First-principles data

Task: estimate the r2SCAN result for ScTiN$_{2}$ (R-3m, no. 166).
Answer: r2SCAN logarithmically averaged phonon energy ħω_log 41.9 meV, defect-free London length λ$_{L}$ with the r2SCAN functional 41 nm, clean-limit coherence length (r2SCAN) 320 nm, superconducting gap variation over the Fermi surface (r2SCAN) 49 % and r2SCAN product λ⟨ω²⟩ of EPC constant and mean square phonon frequency 1092 meV²

Q: What does r2SCAN give for Sb3AsO6 (P-1)?
A: The net magnetic moment μ is 0.0 μB per atom.

Task: estimate the r2SCAN result for SrAuH (P-6m2, no. 187).
Answer: volumetric mass density 7.11 g/cm3, formation energy ΔE$_{cp}$ relative to the most competing phases 236 meV atom⁻¹ and atomisation energy per atom 3.01 eV atom⁻¹

Q: What does PBEsol with the coupling to phonons give for BaCuGe (P-6m2, no. 187)?
A: The γ is 9.20 mJ/(mol K²).

Q: What does the Bethe-Salpeter equation (on r²SCAN's bands) give for boron thiophosphate (I222, no. 23)?
A: The S$_{1}$ exciton binding energy (BSE) is 0.736 eV and the ΔE$_{ST}$ is 234.5 meV.

Q: What does r²SCAN+rVV10, from the Fermi surface give for HoZrSb (I4/mmm, no. 139)?
A: The mean plasma frequency is 3.32 eV.

Q: What does PBEsol with the coupling to phonons give for La$_{2}$GaAl$_{2}$Sn (Imm2, no. 44)?
A: The γ is 7.19 mJ/(mol K²).

Task: estimate the r²SCAN with independent particles and HSE06's gap, where absorption reaches 1 per μm result for orthorhombic potassium cadmium fluoride (remark: 1.46 eV above the gap).
Answer: absorption onset (α = 1 μm⁻¹) 6.88 eV